Calculated properties

CCSD(T)//ωB97X-D3(BJ) run on the gas-phase dissociative ionization e⁻ + HNsBu2 → CH3CH2CH(CH3)NH⁺ (rearranged) + CH3CHCH2CH3 + 2 e⁻, parent molecule: di-sec-butylamine finished: E_th (thermochemical, 0 K) = 8.27 eV
r²SCAN+rVV10 run on cristobalite-like germanium(IV) selenide (No. 122), Re_{Ge} defect (remark: the spin is unsure; this charge state isn't settled) finished: μ_Re in the PAW sphere at defect charge state q = +2 = 0.54 μB, μ_Re in the PAW sphere at defect charge state q = 0 = 0.67 μB, μ_Re in the PAW sphere at defect charge state q = -2 = 0.57 μB
ωB97M-V//r²SCAN+rVV10 run on (101) surface of α-cristobalite SiO2 with 4.9 F/nm², ligand transfer F* + CH3OH → OCH3* + HF, which hands OCH3 to a top Si atom (originally bonded to 3 O and 1 F), A = 1.63 nm² per surface cell (remark: r2SCAN+rVV10 missed its lab check on barriers) finished: forward activation barrier starting from the adsorbed reactant = 1.24 eV, E_TS relative to the separated reactants = 0.81 eV, E_TS − E_products(ads) = 0.87 eV, overall activation energy with desorption included, taken as the largest climb from any state to a later one = 1.24 eV
HSE06 run on zirconium(IV) silicate (No. 141), nearest-neighbor H_{i}–H_{i} pair, charge +1, spin 1/2, about C1 symmetry, nucleus: H with 1 O at 0.99 Å, part of the defect, 2.6 Å from the atom with the most spin (remark: this charge is never the stable one) finished: isotropic hyperfine constant a of the ¹H nucleus = 12.7 MHz, axial component b of the ¹H hyperfine tensor (with A∥ = a + 2b) = 4.12 MHz, local spin population from Voronoi analysis = 0.016 electrons, s contribution to the site's PAW-sphere spin magnetisation = 0.003 electrons
LAK on r²SCAN geometries run on GaP (F-43m) with Se on 6.25% of the P sites (1.5×10²¹ cm⁻³), periodic array of neutral dopants, at the undoped r2SCAN lattice, no spin-orbit coupling (remark: not checked against measurements) finished: shift with doping of the lowest-lying state of the split conduction band minimum (CBM) = -0.112 eV, spectral weight of the lowest level formed by splitting of the conduction band edge E_c = 83 %, change in energy on doping of the second-lowest level arising from the conduction band edge splitting = 0.255 eV, spectral weight carried by the second-lowest level arising from the conduction-band-edge splitting = 14 %
r²SCAN+rVV10 run on single Ge atom adsorbed on Ag(100) (remark: not checked against measurements) finished: adatom adsorption energy E_ads (gas-phase atom as zero, negative if bound) = -3.721 eV
PBEsol run on β-Si3N4(0001) with 6.0 OH and 6.0 NH per nm², band of the O-H stretch of hydrogen-bonded OH bonded to Si (3 modes per cell) at the reacting site before the step O-H* + HfCl4 → O-HfCl3* + HCl, 1.5 nm² cell (remark: such values missed their lab check in r2SCAN+rVV10) finished: mean harmonic wavenumber weighted by IR intensity = 3276 cm^-1
HSE06-D3//r²SCAN+rVV10 run on InMe3 adsorbed on bare amorphous Al2O3, undissociated, 0.90 molecules/nm² (remark: not checked against measurements; partly dissociated, with a bond stretched by over 18%; one small patch, and a learned potential made the glass; at best metastable, as a reacted form is lower in r2SCAN+rVV10) finished: ΔE_ads (negative means binding) = -1.86 eV
r2SCAN run on amorphous Ga-Zn-O with Ga:Zn = 1:2, O atom (bonded to 2 Ga and 2 Zn at 1.87 to 2.19 Å), defect-free quenched configuration #3 (remark: such values missed their lab check; a learned potential made the glass) finished: C_Q(¹⁷O) = 1.97 MHz, EFG tensor asymmetry = 0.37
r2SCAN run on amorphous In-Zn-O with In:Zn = 1:3, Zn atom (bonded to 4 O at 1.93 to 2.26 Å), defect-free quenched configuration #5 (remark: such values missed their lab check; a learned potential made the glass) finished: ⁶⁷Zn NQCC (C_Q) = 36.2 MHz, EFG tensor asymmetry = 0.17
LAK on r²SCAN geometries run on a-InGaZnO4, In atom (bonded to 5 O; 2.73 Å from the defect) at an O vacancy with one H 2.7 Å away (charge -1; as H on metal; the missing O was bonded to 1 In and 3 Zn; the metals nearest to the vacant site are In at 1.4 Å, Zn at 2.2 Å, Zn at 2.4 Å, Zn at 3.0 Å and In at 3.2 Å) (remark: such values missed their lab check, which had only other elements; a learned potential made the glass; metals trap two of the electrons, and in HSE06 such forms are almost never as stable as charge +1; includes a lasting rearrangement of the glass) finished: ¹¹⁵In C_Q = 269 MHz
RPBE + harmonic transition-state theory on rescaled r²SCAN geometries and vibrations run on vanadium metal (No. 229), interstitial B (B_{i}) diffusion, in 1 bar B2H6 + 1 bar H2, dilute limit assumed, compound phases excluded (remark: the same calculation in r2SCAN missed its lab check on diffusivities; run without spin, though r2SCAN would give the crystal moments; beyond the dilute limit, so only a formal value) finished: log10 permeability in atoms/(m·s) at 100 °C = 19.1, log10 permeability in atoms/(m·s) at 400 °C = 23.2, log10 permeability in atoms/(m·s) at 800 °C = 25.2